Calculated properties

Within rSCAN, beta-SnCsI₃ (remark: doubtful: it includes the strain energy of another functional's geometry) is found to have an E_form of -1.18 eV/atom.